Compound  Space group  Case  Method  Ionization potential (IP) [eV]
TlCs2Sb  No. 44  (100) slab, 13.8 Å thin film  r²SCAN+D3(BJ)-ATM+SOC  2.06
Sn2CdPbTe4  No. 12  (010) slab, 4.4 Å thin film  r²SCAN+rVV10  4.89